[DFT-r2SCAN] Sc5Rh2Au (space group Fmmm), neutral Sc-on-Rh antisite, 32-atom cell, from the pure elements: defect formation energy = 3.7 eV
[DFT-HSE06] Mg3Rh3In (space group R-3m, No. 166): D(E) averaged from about 0.4 eV below to about 0.4 eV above EF = 0.218 states/eV per atom, GH = 64.42 GPa, Young's modulus E in the Hill approximation = 162.5 GPa, second-order elastic constant C11 = 210.1 GPa, second-order elastic constant C12 = 78.11 GPa, second-order elastic constant C13 = 68.60 GPa
[DFT-PBEsol] FeCo5 (space group P4/mmm, No. 123): net spin moment = 1.7 Bohr magnetons per atom
[DFT-PBEsol] RhAg3Zn4 (space group P4/mmm, No. 123): lowest optical phonon frequency at Γ (imaginary shown as negative) = 64.38 cm⁻¹
[optB88-vdW] Pt4SSe6Te (space group P1, No. 1), S-site Sb, 1 in 4: D(E) averaged from about 0.4 eV below to about 0.4 eV above EF = 0.255 states/eV per atom
[vdW-DF-C09] TaNiAl2 (space group P4/mmm, No. 123), (110) facet, 8.0 Å film (remark: doubtful: it includes the strain energy of another functional's geometry): surface energy per unit area = 2.3 J m-2
[DFT-PBEsol] Bi2AsS (space group R-3m, No. 166), (11-20) facet, 4.0 Å film: surface energy per unit area = 0.3 J m-2
[DFT-r2SCAN] Zr2Ir6B (space group Fm-3m), (111) surface, 9.3 Å film: mean distance to the closest neighbouring atom = 2.237 Å, film thickness measured between the outermost atomic centers = 6.965 Å, smallest interatomic separation = 2.055 Å
[MACE-MPA-0 (machine-learned potential)] Re4FeSi3 (space group I4/mcm, No. 140): V/N = 13 Å^3/atom
[DFT-r2SCAN] RhPtGe (space group F-43m, No. 216), (110) facet, 8.1 Å film: surface energy per unit area = 1.7 J m-2
[HSEsol] wurtzite boron nitride, B-site Ga, 1 in 36: theoretical maximum gap around the Fermi energy = 6.318 eV, theoretical HOMO-LUMO gap = 6.318 eV; vs observed: undoped BN (hexagonal, P63/mmc): band gap 5.96 eV (indirect)
[DFT-PBEsol] PtGaSi (space group P4/nmm, No. 129): D(E) averaged from about 0.4 eV below to about 0.4 eV above EF = 0.313 states/eV per atom
[DFT-r2SCAN] MoPt6Ni5 (space group Immm), (001) surface, 11.4 Å film (remark: doubtful): work function φ = 5.1 eV
[DFT-r2SCAN] zirconia (ZrO2) (space group C2/m, No. 12), (010) facet, 16.3 Å film: surface energy per unit area = 1.5 J m-2; vs observed: ZrO2 (amorphous): mean surface energy 0.7 J/m² (surface enthalpy, derived from calorimetric data)
[DFT-PBEsol] ZrNbSb (space group Pnma) (remark: without LO-TO splitting): highest Γ-point phonon frequency = 276 cm⁻¹
[r2SCAN+D3(BJ)-ATM] MoPt9Cu2 (space group P4/mmm, No. 123), neutral Mo-site vacancy, 48-atom cell, from the pure elements: defect formation energy = 1.3 eV
[DFT-PBEsol] Ga5Al2P3As4 (space group P1, No. 1), Al-site Sn (next to 4 As), 1 in 4 (remark: doubtful): substitution energy E_sub = 1.6 eV
[DFT-HSE06] BaSr2Pd2 (space group Cmc21, No. 36), (100) facet, 6.7 Å film: theoretical bandgap = 0.0 eV
[DFT-HSE06] Ti2VSi2Ge (space group Cmmm, No. 65), (010) facet, 4.3 Å film: work function φ = 3.7 eV
[DFT-r2SCAN] RhPt, thin film exposing the (10-11) face, about 9 Å thick ({533} on the underlying cubic axes), with Ag for the outermost Pt: D(E) averaged from about 0.2 eV below to about 0.2 eV above EF = 1.492 states/eV per atom
[DFT-HSE06] Bi2O3 (space group Pbcn), (010) surface, 5.2 Å film: theoretical lowest direct bandgap = 4.115 eV; vs observed: bulk Bi2O3 (β, tetragonal, P-421c): band gap 2.58 eV
[DFT-HSE06] CoAu3Al6 (space group P3m1): D(E) averaged from about 0.4 eV below to about 0.4 eV above EF = 0.172 states/eV per atom
[DFT-PBEsol] CsRbMgI4 (space group I4mm, No. 107) (remark: doubtful: two programs disagree under PBEsol): hole conductivity effective mass (directional harmonic mean) = 1.083 m_e, Poisson's ratio (Voigt–Reuss–Hill average) = 0.328, transverse elastic wave velocity in the polycrystal = 1.135 km s⁻¹, elastic-constant Debye temperature TD = 107.6 K
[DFT-HSE06] La2InSi2 (space group P4/mbm), neutral La-on-In antisite, 30-atom cell, from the pure elements (remark: doubtful: it includes the strain energy of another functional's geometry): defect formation energy = 0.2 eV
[DFT-PBEsol] Rh3Ni (space group Pmmm, No. 47), (110) facet, 4.3 Å film (remark: doubtful): net spin moment = 0.2 Bohr magnetons per atom
[mBEEF] In4GaAs3Sb2 (space group Cm), neutral As vacancy (site 3 of 3), 30-atom cell: theoretical HOMO-LUMO gap = 0.000 eV
[DFT-PBEsol] BaPd5 (space group P6/mmm, No. 191), Pd-site Ag (6-fold site), 1 in 30: D(E) averaged from about 0.4 eV below to about 0.4 eV above EF = 0.842 states/eV per atom
[DFT (LDA)] AgMnZrS4 (space group Imma, No. 74) (remark: not the ground state): net spin moment = 0.6 Bohr magnetons per atom
[DFT-HSE06] silver gallium telluride (AgGaTe2) (space group P-4m2, No. 115), neutral Ag-site vacancy, 32-atom cell: theoretical maximum gap around the Fermi energy = 0.623 eV, theoretical HOMO-LUMO gap = 0.000 eV; vs observed: undoped AgGaTe2 (chalcopyrite, I-42d): band gap 1.32 eV (300 K)
[DFT-PBEsol] Sb4Te3 (space group R-3m, No. 166), Sb-site vanadium (6-fold site), 1 in 16: substitution energy E_sub = 0.0 eV
[PBEsol+D3(BJ)] ordered BaS0.2Se0.8 (space group Immm, No. 71), (100) facet, 6.9 Å film: theoretical lowest direct bandgap = 0.934 eV
[DFT-PBEsol] Tl4NiPtBr8 (space group I4/mmm): CBM effective mass = 0.79 m_e